Computed values

Q: What does HSE06 hybrid DFT give for La₄AsPTe₂ (space group Pmm2, no. 25) (-1% biaxial strain parallel to (001))?
A: The calculated E_g is 0.00 eV.

Q: What does PET-OMAD-S (machine-learned potential) give for B₄Al₂PSb₅ (space group P3m1, no. 156) (remark: without LO-TO splitting)?
A: The top zone-centre optical mode is 651 cm-1.

Task: estimate the HSE06 hybrid DFT result for BaBF₅ (space group Pmn2₁, no. 31).
Answer: calculated minimum vertical band gap 10.08 eV and median of the optical transition energies 19.16 eV

Q: What does SevenNet-0+D3(BJ) (machine-learned potential) give for potassium tantalum oxide (space group Pm-3m, no. 221) (input structure in space group P4mm)?
A: The B_0 is 191 GPa.
Experiment gives it a bulk modulus of 235 GPa (cubic perovskite, adiabatic).

Q: What does r2SCAN meta-GGA give for Ag2SnSiTe4 (space group P1) (+4.5% uniaxial strain along [010], other dimensions held)?
A: The calculated minimum vertical band gap is 0.568 eV.

Q: What does GGA-PBEsol give for lithium aluminum diselenide (space group Aem2, no. 39)?
A: The CBM effective mass is 0.30 m_0.

Q: What does HSE06 hybrid DFT give for Ba₂ZnAsBi (space group P2₁/m, no. 11) (-3% biaxial strain parallel to (010))?
A: The unit cell dimension a is 7.759 Å, the length of lattice vector b is 4.779 Å, the unit-cell parameter c is 9.810 Å, the theoretical density is 5.947 g/cm3, the average distance from each atom to its closest neighbor is 2.759 Å and the min. Bi–1NN distance is 2.804 Å.

Task: estimate the HSE06 hybrid DFT result for HgBi₂O₄ (space group C2/m, no. 12).
Answer: theoretical density 8.275 g/cm3, average distance from each atom to its closest neighbor 2.094 Å, unit cell dimension a 12.39 Å, length of lattice vector b 3.600 Å, unit-cell parameter c 6.511 Å and angle between the a and c axes of the conventional cell 109.5 degrees

Q: What does GGA-PBEsol give for Co₂Pt (space group Cm, no. 8)?
A: The reflectance at 589 nm is 70.08 %, the n at 589 nm is 2.584 and the n at 193 nm is 1.185.

Task: estimate the TM result for MgCd₂Y₃Au₂Ag (space group Ama2, no. 40) (remark: doubtful: it includes the strain energy of another functional's geometry).
Answer: energy relative to the Amm2 ordering with 67% unlike pairs 2.419 meV per atom

Q: What does GGA-PBEsol give for cubic perovskite AgNiF₃ (space group Pm-3m, no. 221)?
A: The net magnetic moment μ is 0.00 Bohr magnetons per atom.

Task: estimate the DFT-LDA result for BaLa₂PbO₆ (space group R-3, no. 148).
Answer: calculated minimum vertical band gap 2.755 eV

Task: estimate the r2SCAN meta-GGA result for Y2ZnPtO6 (space group C2/m).
Answer: volume per atom 11.9 Å3/atom

Task: estimate the r2SCAN meta-GGA result for CuTi (space group Pm-3m) (on the lattice of CuHf).
Answer: B_0 68 GPa

Q: What does r2SCAN meta-GGA give for AgAuCu₄ (space group C2/m, no. 12) ([010] axis strained uniaxially by -1.5%)?
A: The longest center-to-vertex distance in the Cu coordination polyhedron is 2.883 Å and the average strain perpendicular to the loading direction is 0.704 %.

Task: estimate the DFT-LDA result for U₂N₂Te (space group I4/mmm, no. 139).
Answer: DOS within ~0.2 eV of E_F 1.700 states/eV per atom, spin polarization near the Fermi level 94.26 % and maximum spin magnetic moment on a single atom 1.455 μ_B

Task: estimate the HSE06 hybrid DFT result for RbKS₅ (space group Cm, no. 8) (remark: doubtful: it includes the strain energy of another functional's geometry).
Answer: E_f -0.63 eV/atom

Q: What does MACE-MPA-0 (machine-learned potential) give for Mg₂ZnHgSe₄ (space group Cm, no. 8) ([100] axis strained uniaxially by +1%)?
A: The volume per atom is 27.3 Å3/atom.

Q: What does LAK give for Ti₃W₃Al₂C₄ (space group P3m1, no. 156)?
A: The DOS within ~0.4 eV of E_F is 0.367 states/eV per atom.

Q: What does r2SCAN meta-GGA give for BaLuAgS₃ (space group Cmcm, no. 63) (+1% biaxial strain parallel to (001))?
A: The unit cell dimension a is 4.121 Å, the length of lattice vector b is 13.82 Å, the unit-cell parameter c is 10.17 Å, the theoretical density is 5.920 g/cm3, the average distance from each atom to its closest neighbor is 2.644 Å and the min. Ag–1NN distance is 2.483 Å.

Q: What does SevenNet-l3i5 (machine-learned potential) give for La₃O (space group P6₃22, no. 182)?
A: The C11 is 33.65 GPa, the C12 is 54.70 GPa, the C13 is 28.83 GPa, the C33 is 47.66 GPa and the C44 is 14.71 GPa.

Q: What does rev-vdW-DF2 give for cyclododecasulfur (sulphur) (at 4.5 gigapascals)?
A: The direction-averaged hole mass m_h (harmonic mean) is 1.015 m_0.

Task: estimate the AM05+U result for LiMgBN₂ (space group I-4m2, no. 119).
Answer: calculated E_g 2.72 eV

Q: What does BLYP give for SrPdCu4 (space group P-6m2) (+1.5% biaxial strain in the (0001) plane) (remark: doubtful: the k-mesh, or the interpolation on it, may be too coarse)?
A: The DOS within ~0.2 eV of E_F is 0.292 states/eV per atom.

Task: estimate the spline MEAM (force field) result for body-centered cubic molybdenum ([001] axis strained uniaxially by +1.2%).
Answer: ΔE vs. the undeformed cell 2.455 meV per atom and uniaxial tensile stress (negative in compression) 4.107 GPa

Q: What does GGA-PBEsol give for IrGe₂ (space group Fm-3m, no. 225)?
A: The volume per atom is 17.2 Å3/atom.

Q: What does PET-OMat-S (machine-learned potential) give for Cs2PdO2 (space group Immm)?
A: The B_0 is 49 GPa.

Q: What does r2SCAN meta-GGA give for Pb₂MgSTeSe (space group Cm, no. 8) (remark: doubtful)?
A: The mean high-frequency relative permittivity is 11.76 and the orientationally averaged refractive index in the long-wavelength limit is 3.430.

Q: What does PET-OMAD-S (machine-learned potential) give for Li₄HfS₄ (space group I-42m, no. 121)?
A: The B_0 is 26 GPa.

Q: What does r2SCAN meta-GGA give for Al3AuO6 (space group P-1)?
A: The CBM effective mass is 2.30 m_0.

Task: estimate the DFT-LDA result for BaYTi₂O₆ (space group P4/mmm, no. 123).
Answer: DOS within ~0.2 eV of E_F 0.262 states/eV per atom

Q: What does MACE-MPA-0 (machine-learned potential) give for Sn₅Se₃Te₂ (space group R-3m, no. 166) (remark: without LO-TO splitting)?
A: The top zone-centre optical mode is 145 cm-1.